Simulation summary

When the complex formed by a nitrogen substitutional on oxygen and a silicon substitutional on zirconium in monoclinic zirconium(IV) oxide (P21/c) (charge +2, spin 1/2, on the O site with 3 Zr at a mean 2.09 Å, about C1 symmetry, nucleus: Zr with 6 O at 2.05 to 2.28 Å and 1 N at 2.24 Å, 2.24 Å from the atom with the most spin) is calculated with PBEsol on HSE06 geometries (remark: the isotropic part is numerically unsure by about 3 MHz; the isotropic part lacks core polarization), the isotropic ⁹¹Zr HFCC is 5.73 MHz.